Calculated properties

Task: estimate the r2SCAN+rVV10 result for substitutionally doped 2H-MoTe₂ (P63/mmc, Ta on Mo, site fraction 12.5%, N_Ta = 1.6×10²¹ cm⁻³) (bulk layered crystal, periodic array of neutral dopants, at the undoped r2SCAN+rVV10 lattice, site symmetry -6m2) (remark: not checked against measurements).
Answer: mean nearest-neighbor distance of Ta 2.755 Å, displacement of Ta from the lattice site 0.00 Å and mean nearest-neighbor distance of the replaced atom in the undoped host 2.722 Å